Q: What does r2SCAN+rVV10 give for the AbC BcA stacking configuration of the parallel MgBr₂-on-HfSe₂ bilayer (anion positions in capital letters, lowest plane first, strained to remove the lattice mismatch) (remark: not checked against measurements)?
A: The valence band maximum relative to the vacuum above (at Γ) is -5.900 eV, the share of the valence band maximum on layer 1 from the bottom is 100 %, the share of the valence band maximum on layer 2 from the bottom is 0.00 %, the conduction band minimum relative to the vacuum above (at M) is -4.880 eV, the share of the conduction band minimum on layer 1 from the bottom is 100 % and the share of the conduction band minimum on layer 2 from the bottom is 0.00 %.

Task: estimate the r2SCAN+rVV10 on rescaled r2SCAN geometries result for one F atom captured by the V monovacancy in vanadium silicide (VSi₂) (P6₂22, hexagonal) (F adjacent to 3 Si, relative to the defect-free crystal and gas-phase F₂, pure V as reservoir for the removed V) (remark: not checked against measurements).
Answer: solution energy (without zero-point energy) 1.98 eV and solution energy (with zero-point energy from r2SCAN) 2.00 eV

Task: estimate the HSE06 result for substitutional Si on the S site in freestanding 1T-PtS₂ monolayer (remark: the same atoms are lower as another defect; such sites, shapes and spins missed their lab check).
Answer: net spin moment (charge +1) 1 μB, distance from the Si atom to its nearest neighbour, Pt (charge +1) 2.23 Å, Bader charge of the Si atom (charge +1) 1.89 e, net spin moment (charge 0) 0.0 μB, distance from the Si atom to its nearest neighbour, Pt (charge 0) 2.26 Å and Bader charge of the Si atom (charge 0) 1.95 e

Task: estimate the optB88-vdW//rev-vdW-DF2 result for SiH₂Cl₂(ads) → SiHCl₂(ads) + H(ads) on Si-terminated TaSi₂(101̄2), CH₃-precovered at 7.9 nm⁻² (A = 1.53 nm²) (remark: not checked against measurements; the surface itself rearranges; an adsorbed state may be short-lived; it may split as it lands; the layer rearranges into a higher form than its reference, and a lower one may exist; the layer has a lower arrangement that the search missed).
Answer: reaction energy (each species adsorbed separately) -0.22 eV

Q: What does transition-state theory on HSE06-D3(BJ)//r2SCAN+rVV10 give for the reaction O-H* + MgCp2 → O-Mg(C5H5)* + CpH (first ligand exchange) on monoclinic HfO₂(001) ALD starting surface with 7.6 bridging hydroxyls (OH) per nm² (surface supercell of 1.06 nm²) (remark: r2SCAN+rVV10 missed its lab check on barriers; a higher saddle may lie on the way)?
A: The log10 of the rate constant of crossing the barrier in s⁻¹ (from the adsorbed state, 100 °C) is 8.8, the log10 of the rate constant of crossing the barrier in s⁻¹ (from the adsorbed state, 200 °C) is 9.6, the log10 of the rate constant of crossing the barrier in s⁻¹ (from the adsorbed state, 300 °C) is 10.1 and the log10 of the rate constant of crossing the barrier in s⁻¹ (from the adsorbed state, 400 °C) is 10.5.

Q: What does HISS give for near-interface N_Si in the Si₄O₅N₂/Si(001) system (located in Si, interface 1 at a distance of 7.3 Å) (remark: one site in one model; shallow levels aren't counted)?
A: The stable charge with the Fermi level at the VBM of Si is 1 e and the stable charge with the Fermi level at the CBM of Si is -1 e.

Task: estimate the RPBE ΔSCF on r2SCAN+rVV10 geometries result for a surface Ru atom (bonded to H and 9 Ru; 1.2 Å below the adsorbate-free surface's top heavy atom) beside reacted ZnEt2 (split into C2H5Zn (on Ru) and C2H5 (on Ru)) on Ru(0001)-(2×2) with 0.25 ML of O in hcp sites (θ = 0.57 nm⁻²) (remark: its lab check passed, but had no case like this; other products may be lower).
Answer: core-level Ru 3d5/2 binding energy (from the Fermi level, calibrated to one measured line) 279.56 eV and core-level Ru 3d5/2 binding-energy shift (relative to the substrate's own line) -0.44 eV

Task: estimate the r2SCAN+rVV10 result for the short-circuited Ru(0001)/Pca2_1-Hf₀.₅Zr₀.₅O₂(111)/Ru(0001) heterostructure (6 cation planes thick, ordered alloy, hcp Ru strained to fit the film, abrupt single-domain model, polarization counted from cubic fluorite, polarized from bottom to top, with one added O atom just above cation plane 4 from the bottom (by its place in the cubic fluorite), one per 45 Å², neutral cell, planes counted from the interface that the polarization points away from) (remark: not checked against measurements; the added atom left the layer that it was put in).
Answer: defect-induced band shift relative to the Fermi level in cation plane 1 0.05 eV, defect-induced band shift relative to the Fermi level in cation plane 2 0.11 eV, defect-induced band shift relative to the Fermi level in cation plane 3 0.19 eV, defect-induced band shift relative to the Fermi level in cation plane 4 0.23 eV, defect-induced band shift relative to the Fermi level in cation plane 5 0.19 eV and defect-induced band shift relative to the Fermi level in cation plane 6 0.06 eV

Q: What does r2SCAN on r2SCAN+rVV10 geometries give for an O atom (in C2H5OSb; bonded to C and Sb) of the adsorbed product of the step O-H* + O-Sb(OEt)2* → (O)2Sb(OEt)* + EtOH (earlier: Sb(OEt)3 binds at O-H and loses OEt as EtOH) on OH-terminated amorphous SiO₂ (4.1 OH nm⁻²) (θ = 0.69 nm⁻²) (remark: one small patch, and a learned potential made the glass; the surface is metastable, as it has a lower form; the product may have lower forms)?
A: The Bader charge of O (ground state) is -1.17 e.

Q: What does HSE06 give for Ga on As's site near the interface of Al2O3 on cation-terminated In0.5Ga0.5As(001) (7.9 Å into the In0.5Ga0.5As from interface 2, the lower cation-terminated (001) face of In0.5Ga0.5As against Al2O3, at a site bonded to 2 Ga + 2 In) (remark: one site in one model)?
A: The net spin moment (charge state +1) is 1 μB, the length of the Ga atom's shortest bond, to Ga (charge state +1) is 2.429 Å, the intrinsic atomic orbital (IAO) charge of the Ga atom (charge state +1) is -0.07 e and the largest Hirshfeld spin of one atom, on Ga (charge state +1) is 0.23 μB.

Q: What does r2SCAN give for a pair made of a silicon atom occupying a boron lattice site and a carbon atom occupying a nitrogen lattice site in zinc-blende BN (lowest-energy configuration for each charge state) (remark: not checked against measurements)?
A: The relaxation volume (charge +1, Fermi level at the valence band top) is 8.6 Å³, the relaxation volume (charge +1, Fermi level at the conduction band bottom) is 9.1 Å³, the slope of the formation energy with tensile biaxial strain in the (001) plane (charge +1, Fermi level at the valence band top) is -329 meV/%, the slope of the formation energy with tensile strain under uniaxial stress along [110] (charge +1, Fermi level at the valence band top, minimum over orientations) is -185 meV/% and the slope of the formation energy with tensile strain under uniaxial stress along [110] (charge +1, Fermi level at the valence band top, maximum over orientations) is -146 meV/%.

Q: What does r2SCAN give for Re (P63/mmc) (in tension along [10-10], other stresses relaxed) (remark: in r2SCAN the structure is unstable, or nearly so, even before it's strained)?
A: The true tensile stress (at 15% tensile strain) is 41.4 GPa, the true tensile stress (at 17.5% tensile strain) is 44.7 GPa, the true tensile stress (at 20% tensile strain) is 46.8 GPa, the true tensile stress (at 22.5% tensile strain) is 47.7 GPa, the true tensile stress (at 25% tensile strain) is 47.9 GPa and the true tensile stress (at 27.5% tensile strain) is 46.4 GPa.

Q: What does transition-state theory on RPBE with r2SCAN+rVV10's prefactor give for a single In adatom at a B step (with a triangular microfacet) of Al(111) (remark: the same calculation in r2SCAN+rVV10 missed its lab check on barriers; only a scale, as the barrier is under 3 kT)?
A: The rate per path of hopping on the terrace (25 °C) is 2.8e+11 s⁻¹, the rate per path of hopping on the terrace (100 °C) is 3.7e+11 s⁻¹, the rate per path of hopping on the terrace (250 °C) is 5e+11 s⁻¹ and the rate per path of hopping on the terrace (400 °C) is 5.9e+11 s⁻¹.

Task: estimate the B3LYP-D4/C-PCM result for the transition state in the aqueous oxidation of the Si-Si bond of Si(SiH3)3-SiH3 (a cluster model of silicon) by H2SO5 (3 further explicit waters, etchant at 1 mol/L, its parts already together, one-step oxidation; at this point: 2 Si-O bonds form, Si-Si breaks, O-O breaks and 2 H transfers).
Answer: Si-Si distance (bond to the leaving group) 2.446 Å, magnitude of the imaginary frequency 518 cm-1, Si-O distance (forming bond) 2.635 Å and angle between the forming bond and the bond to the leaving group 44 degrees

Q: What does PBEsol give for a free-standing 0.79 nm thick (0001) film of Co (P63/mmc) (4 atomic layers, with 9.6 Cl atoms/nm² adsorbed in an ordered layer on the top face) (remark: a lower magnetic state may have been missed)?
A: The largest atomic magnetic moment is 1.71 μB, the lowest atomic magnetic moment (negative if opposed to the largest) is 0.04 μB and the net sum of the atomic magnetic moments (per 9-atom cell) is 13.14 μB.

Task: estimate the HSE06-D3(BJ)//r2SCAN+rVV10 result for the reaction Zr* + 4 F* + 2 PEt3(g) → ZrF4(PEt3)2(g) at the added Zr atom (originally bonded to 6 F) on β-ZrF₄(100) with one added ZrF₄ unit (cell area 1.54 nm²) (remark: not checked against measurements).
Answer: overall reaction energy per atom removed -0.20 eV

Task: estimate the LAK on r2SCAN geometries result for an O atom (bonded to 3 In; 2.62 Å from the defect) at interstitial H (charge -1; as H on metal; nearest metals In at 1.7 Å, In at 2.0 Å, In at 3.0 Å, In at 3.3 Å and In at 3.4 Å) in a-In-Ga-O (cation ratio In:Ga = 3:1) (remark: such values missed their lab check; a learned potential made the glass; usually not the lowest form at this charge).
Answer: quadrupole coupling C_Q of ¹⁷O 4.61 MHz

Task: estimate the PBE0-D3(BJ)/SMD//B3LYP-D4 result for Hf-O bond breaking by HF₂⁻(aq) in HfO₂ modeled as a HfF₃-OHf(OH)₃ cluster (explicit solvation by 3 further H2O, 1 mol dm⁻³ etchant, mechanism in which the metal first coordinates the new ligand) (remark: this method missed its lab check; the change with temperature is unreliable; the metal has fewer neighbors than in many solids, so may react far more easily than its film; the metal may hold too few waters; ωB97M-V's barriers on metals are below measured ones; forms with a further bridge, which can be much lower, were left out).
Answer: log10 of the Eyring rate per bond in s⁻¹ (80 °C, 1 mol/L of etchant) 3.8

Q: What does r2SCAN give for Pmc21 MgZnO₂ doped with 2.6×10^21 cm^-3 F on O sites (6.25% substitution) (ordered alloy, periodic array of neutral dopants, site beside 2 Mg and 2 Zn, at the undoped r2SCAN lattice, site symmetry m, no spin-orbit coupling) (remark: not checked against measurements; another form is close in energy, and other methods may prefer it)?
A: The shift of the valence band edge on doping (aligned at the host's cores) is -0.117 eV, the spectral weight kept by the valence band edge is 86 %, the share of the valence band edge on F is 0.1 %, the shift of the conduction band edge on doping (aligned at the host's cores) is -0.233 eV, the spectral weight kept by the conduction band edge is 98 % and the share of the conduction band edge on F is 2.0 %.

Q: What does r2SCAN give for an interstitial Pb atom in organosilicate glass (SiCOH) with 25% CH₂ bridges (q = +1, ensemble mean over amorphous models, lowest-energy site in each) (remark: this method missed its lab check; the glass is a bond-switching model)?
A: The distance from Pb to its nearest atom is 2.55 Å.

Task: estimate the r2SCAN result for an H atom (neighbours In at 1.82 Å (which has 5 O), In at 1.87 Å (5 O); nearest O at 2.56 and 2.72 Å) at interstitial H (charge -1; as H on metal; nearest metals In at 1.8 Å, In at 1.9 Å, Zn at 2.6 Å, In at 3.2 Å and Zn at 3.5 Å) in a-In-Zn-O (cation ratio In:Zn = 2:1) (remark: such values missed their lab check, which had only other elements; a learned potential made the glass; usually not the lowest form at this charge).
Answer: quadrupole coupling C_Q of ²H 0.078 MHz and field-gradient asymmetry η 0.10

Q: What does r2SCAN give for Ru solute atom in the [001]-tilt Σ5 (310) symmetric grain boundary of bcc W (area per solute atom of 0.79 nm²) (remark: only its sign was checked against measurements)?
A: The Rice-Wang change in the work of separation per solute atom (negative if embrittling) (solute left where the cleavage finds it) is -0.49 eV and the change in the work of separation per area (solute left where the cleavage finds it) is -0.10 J/m².

Task: estimate the optB88-vdW//rev-vdW-DF2 result for the reaction Ti(N(CH3)2)3(Cp)* → Ti(CH3NCH2)(N(CH3)2)2(Cp)* + H* on N/Ti-terminated TiN(100) (remark: this method puts whole depositions too far uphill).
Answer: reaction energy (each species adsorbed separately) -0.16 eV

Q: What does r2SCAN give for an O atom (bonded to 2 In and 1 Ga; 3.79 Å from the defect) at interstitial H (charge -1; as H on metal; nearest metals Ga at 1.6 Å, In at 2.3 Å, In at 2.9 Å, In at 3.5 Å and In at 3.6 Å) in a-In-Ga-O (cation ratio In:Ga = 2:1) (remark: not checked against measurements; a learned potential made the glass; usually not the lowest form at this charge; includes a lasting rearrangement of the glass; without the cell's charged background, about 0.2 eV higher per unit of positive charge; with the core hole its sign may differ)?
A: The initial-state O 1s binding-energy shift (relative to its element's mean in the defect-free film) is 0.16 eV and the initial-state O 1s binding-energy shift (relative to the same atom without the defect) is 0.06 eV.

Task: estimate the PBEsol on r2SCAN geometries result for interstitial chromium in Ta (P4₂/mnm, tetragonal) (remark: not checked against measurements).
Answer: solution energy (against bulk Cr) 2.41 eV

Task: estimate the ωB97X-D3(BJ) result for the protolytic elimination of HBr from WBr₅ + HI to form WBr₄I in the gas phase.
Answer: W-I distance (new bond in the first product) 2.56 Å, W-I Mayer bond order (new bond in the first product) 1.30, Hirshfeld charge on the W in the first product 0.35 e, H-Br distance (new bond in the second product) 1.42 Å and H-Br Mayer bond order (new bond in the second product) 0.99

Task: estimate the HISS result for interstitial P in zinc-blende GaP (F-43m) (net spin 0 μB at charge +1 and 1 μB at charge 0, in a metastable form at charge 0) (remark: the carrier changes its orbital on the way; from an extrapolated curve; such barriers missed their lab check, and real ones can be far lower).
Answer: classical capture barrier from the configuration-coordinate curves (hole capture at charge 0) 1.64 eV

Q: What does TASK on r2SCAN geometries give for InAs (F-43m) at a substitutional Hg doping level of 5.6×10²⁰ cm⁻³ (In-site dopant fraction x = 3.12%) (neutral dopants in a periodic supercell, lattice constants fixed at the undoped r2SCAN+rVV10 values, without SOC) (remark: the same calculation in HSE06 missed its lab check)?
A: The computed change in the band gap (undoped host with as many holes in jellium) is 0.012 eV, the rise of the absorption edge (undoped host with as many holes in jellium) is 0.376 eV, the optical effective mass (undoped host with as many holes in jellium) is 0.462 m_e and the unscreened plasma energy (undoped host with as many holes in jellium) is 1.29 eV.

Task: estimate the r2SCAN+rVV10 result for the reaction 1/2 Cl2(g) → Cl(surface) on initially bare Au(111), after adsorbing 4.6 Cl per nm² (0.87 nm² cell) (remark: this method missed its lab check).
Answer: mean reaction energy (from zero up to this coverage) -1.29 eV and mean reaction energy (from 3.4 per nm² up to this coverage) -1.24 eV

Task: estimate the r2SCAN on HSE06 geometries result for Hf on Ga's site next to Zn on Ga's site in β-Ga2O3 (C2/m) (charge +1, spin 1/2, on the Ga site with 4 O at a mean 1.84 Å and the Ga site with 6 O at a mean 2.00 Å, about C1 symmetry, nucleus: O with 3 Ga at 1.87 to 2.03 Å, 2.38 Å from the atom with the most spin) (remark: in a test radical the isotropic part was over 25% off the all-electron value).
Answer: isotropic ¹⁷O hyperfine coupling a -62.7 MHz and axial ¹⁷O hyperfine coupling b (A∥ = a + 2b) -45.2 MHz

Task: estimate the optB88-vdW//rev-vdW-DF2 result for the surface reaction Si₂H₆* → SiH₃SiH₂* + H* on silicon-terminated tetragonal MoSi₂(112) precovered with 2.4 (CH₃)₃CN/nm² (A = 1.65 nm²) (remark: not checked against measurements).
Answer: reaction energy (each species adsorbed separately) -0.78 eV

Task: estimate the r2SCAN result for ZnTe (F-43m) at a substitutional Na doping level of 2.8×10²⁰ cm⁻³ (Zn-site dopant fraction x = 1.56%) (neutral dopants in a periodic supercell, lattice constants fixed at the undoped r2SCAN+rVV10 values, without SOC) (remark: not checked against measurements).
Answer: Fermi level below the valence band edge (undoped host with as many holes in jellium) 0.102 eV